compound & symmetry & system & functional & result & experiment \\
\hline
hexagonal PbTe & P6$_{3}$/mmc, #194 & uniaxially strained by +1% along [0001] & PBEsol0 & onset of strong absorption (10 per μm) 2.260 eV; reflectance at 589 nm 46.70 %; refractive index at 589 nm 5.312; extinction coefficient at 589 nm 0.156; refractive index at 193 nm 0.671; extinction coefficient at 193 nm 2.220 & unstrained PbTe (Fm-3m): refractive index 5.5 (infrared) \\
tetragonal CIn$_{2}$S & I$\bar{4}$2d, #122 & - & r2SCAN & onset of strong absorption (10 per μm) 2.544 eV; reflectance at 589 nm 25.91 %; refractive index at 589 nm 3.041; extinction coefficient at 589 nm 0.295; refractive index at 193 nm 1.880; extinction coefficient at 193 nm 2.024 & - \\
monoclinic O$_{3}$PbSn & C2/m, #12 & - & HSE06 & onset of strong absorption (10 per μm) 3.726 eV; reflectance at 589 nm 14.93 %; refractive index at 589 nm 2.259; extinction coefficient at 589 nm 0.000; refractive index at 193 nm 2.180; extinction coefficient at 193 nm 0.953 & - \\
orthorhombic Ag$_{2}$BiCl$_{4}$S$_{2}$Sb & Amm2, #38 & - & r²SCAN+D3(BJ) & onset of strong absorption (10 per μm) 2.586 eV; reflectance at 589 nm 25.20 %; refractive index at 589 nm 3.013; extinction coefficient at 589 nm 0.095; refractive index at 193 nm 1.611; extinction coefficient at 193 nm 1.506 & - \\
tetragonal ordered Mg$_{0.2}$Cd$_{0.4}$Zn$_{0.4}$O & I$\bar{4}$m2, #119 & (001)-plane biaxial strain: -1.6% & HSE06 & onset of strong absorption (10 per μm) 2.832 eV; reflectance at 589 nm 15.98 %; refractive index at 589 nm 2.313; extinction coefficient at 589 nm 0.193; refractive index at 193 nm 1.888; extinction coefficient at 193 nm 0.398 & - \\
rhombohedral C$_{6}$Cu$_{3}$LiNa$_{2}$ & R32, #155 & using the Na$_{2}$LiAu$_{3}$C$_{6}$ cell parameters & r2SCAN & onset of strong absorption (10 per μm) 2.287 eV; reflectance at 589 nm 19.71 %; refractive index at 589 nm 2.593; extinction coefficient at 589 nm 0.097; refractive index at 193 nm 1.570; extinction coefficient at 193 nm 0.588 & - \\
Ag3PO4 & P-43n & +2.25% biaxial strain in the (001) plane & HSE06 & onset of strong absorption (10 per μm) 5.095 eV; reflectance at 589 nm 8.578 %; refractive index at 589 nm 1.828; extinction coefficient at 589 nm 0.011; refractive index at 193 nm 2.140; extinction coefficient at 193 nm 0.470 & unstrained Ag3PO4 (cubic H2_1, P-43n): refractive index 1.975 (at 589 nm) \\
Mg2PbZnTe4 & Pm & +1.5% uniaxial strain along [100] & r2SCAN & onset of strong absorption (10 per μm) 2.241 eV; reflectance at 589 nm 30.60 %; refractive index at 589 nm 3.448; extinction coefficient at 589 nm 0.299; refractive index at 193 nm 1.514; extinction coefficient at 193 nm 2.153 & - \\
trigonal F$_{6}$GeLiRb & P312, #149 & (11$\bar{2}$0) biaxial strain, ε$_{∥}$ = +3%, ε$_{⊥}$ = 0 & PBEsol0 & onset of strong absorption (10 per μm) 9.931 eV; reflectance at 589 nm 1.948 %; refractive index at 589 nm 1.324; extinction coefficient at 589 nm 0.000; refractive index at 193 nm 1.370; extinction coefficient at 193 nm 0.000 & - \\
rhombohedral ordered Hf$_{0.75}$Ti$_{0.25}$Se$_{2}$ & R$\bar{3}$m, #166 & using the Hf$_{3}$ZrSe$_{8}$ cell parameters & rev-vdW-DF2 & onset of strong absorption (10 per μm) 1.188 eV; reflectance at 589 nm 37.24 %; refractive index at 589 nm 2.655; extinction coefficient at 589 nm 1.887; refractive index at 193 nm 1.823; extinction coefficient at 193 nm 1.780 & - \\
CuGaTe2 & P-4m2 & - & mBJ & onset of strong absorption (10 per μm) 1.544 eV; reflectance at 589 nm 28.83 %; refractive index at 589 nm 3.115; extinction coefficient at 589 nm 0.758; refractive index at 193 nm 2.067; extinction coefficient at 193 nm 2.139 & CuGaTe2 (chalcopyrite, I-42d): refractive index 3.3 \\
triclinic Cd$_{4}$Hf$_{3}$O$_{12}$Sn & P$\bar{1}$, #2 & uniaxially strained by +1.5% along [001] & PBEsol & onset of strong absorption (10 per μm) 3.591 eV; reflectance at 589 nm 17.02 %; refractive index at 589 nm 2.404; extinction coefficient at 589 nm 0.002; refractive index at 193 nm 2.335; extinction coefficient at 193 nm 1.438 & - \\
tetragonal Ge$_{2}$N$_{4}$Si & I$\bar{4}$2d, #122 & uniaxially strained by +1% along [001] & evGW0@PBEsol & onset of strong absorption (10 per μm) 5.987 eV; reflectance at 589 nm 12.91 %; refractive index at 589 nm 2.122; extinction coefficient at 589 nm 0.000; refractive index at 193 nm 2.595; extinction coefficient at 193 nm 0.223 & - \\
orthorhombic AlBiSe & Pnma, #62 & - & mBEEF & onset of strong absorption (10 per μm) 2.250 eV; reflectance at 589 nm 33.35 %; refractive index at 193 nm 1.393; extinction coefficient at 193 nm 2.000 & - \\
orthorhombic AgO$_{7}$S$_{2}$Ta & Cmcm, #63 & - & evGW@r²SCAN & onset of strong absorption (10 per μm) 6.790 eV; reflectance at 589 nm 8.674 %; refractive index at 589 nm 1.835; extinction coefficient at 589 nm 0.000; refractive index at 193 nm 2.277; extinction coefficient at 193 nm 0.110 & - \\
monoclinic BiCs$_{4}$O$_{5}$Sb & Cm, #8 & - & DD-RSH-CAM & onset of strong absorption (10 per μm) 5.122 eV; reflectance at 589 nm 7.665 %; refractive index at 589 nm 1.766; extinction coefficient at 589 nm 0.000; refractive index at 193 nm 1.943; extinction coefficient at 193 nm 0.537 & - \\
trigonal AgCl$_{6}$RbSi & P312, #149 & at 2 gigapascals & DD-r²SCANH & onset of strong absorption (10 per μm) 8.207 eV; reflectance at 589 nm 5.985 %; refractive index at 589 nm 1.648; extinction coefficient at 589 nm 0.000; refractive index at 193 nm 1.818; extinction coefficient at 193 nm 0.015 & - \\
MgC2 & P42/mnm & - & DD-RSH-CAM & onset of strong absorption (10 per μm) 6.452 eV; reflectance at 589 nm 10.62 %; refractive index at 589 nm 1.967; extinction coefficient at 589 nm 0.000; refractive index at 193 nm 2.751; extinction coefficient at 193 nm 0.149 & - \\
cubic BaHgKSb & P$\bar{4}$3m, #215 & - & PBEsol & onset of strong absorption (10 per μm) 1.043 eV; reflectance at 589 nm 57.73 %; refractive index at 589 nm 3.073; refractive index at 193 nm 0.956; extinction coefficient at 193 nm 1.610 & - \\
β-GaSe & P6$_{3}$/mmc, #194 & uniaxial ε_[0001] = +1%, ε$_{⊥}$ = 0 & B3LYP & onset of strong absorption (10 per μm) 3.855 eV; reflectance at 589 nm 21.79 %; refractive index at 589 nm 2.751; extinction coefficient at 589 nm 0.000; refractive index at 193 nm 1.986; extinction coefficient at 193 nm 2.116 & unstrained GaSe (phase not stated): refractive index 3 (at 514 nm) \\
HfV2WO10 & P4 & at 10 GPa & PBEsol & onset of strong absorption (10 per μm) 3.120 eV; refractive index at 589 nm 2.751; extinction coefficient at 589 nm 0.151; refractive index at 193 nm 1.876 & - \\
tetragonal B$_{5}$H$_{9}$ & I4mm, #107 & - & rev-vdW-DF2 & onset of strong absorption (10 per μm) 6.051 eV; reflectance at 589 nm 7.733 %; refractive index at 589 nm 1.770; extinction coefficient at 589 nm 0.000; refractive index at 193 nm 2.387; extinction coefficient at 193 nm 0.631 & - \\
monoclinic CoPS & P2$_{1}$/c, #14 & - & PBE0 & onset of strong absorption (10 per μm) 2.875 eV; reflectance at 589 nm 35.73 %; refractive index at 589 nm 3.971; extinction coefficient at 589 nm 0.000; refractive index at 193 nm 2.249; extinction coefficient at 193 nm 2.229 & - \\
CoCl3 & C2/m & - & r²SCAN+rVV10 & onset of strong absorption (10 per μm) 1.943 eV; reflectance at 589 nm 28.30 %; refractive index at 589 nm 3.071; extinction coefficient at 589 nm 0.748; refractive index at 193 nm 1.281; extinction coefficient at 193 nm 1.288 & - \\